{"formula": "trigonal Pt2Cu3", "sg": "P-3m1", "xc": "DFT-PBEsol", "B_0 [GPa]": 169}
{"formula": "zinc-blende Si0.5Ge0.5", "sg": "F-43m", "case": "+1% biaxial strain parallel to (001)", "xc": "DFT-PBEsol", "calculated density [g/cm3]": 3.891, "mean nearest-neighbour distance [Å]": 2.408, "minimum first-shell distance around Ge [Å]": 2.408, "distance from Ge to its farthest first-shell neighbor [Å]": 2.408, "strain perpendicular to the (001) plane [%]": -0.761}